First-principles data

r²SCAN run on Σ3 (111)[11̄0] symmetric tilt CSL boundary in CsCl-type NiAl with Ni substituted by Al, on an Ni site 1.2 Å from the boundary plane, one antisite atom per 0.57 nm² (remark: not checked against measurements) finished: segregation energy relative to a substitutional site in bulk NiAl (negative = favorable segregation) = -0.70 eV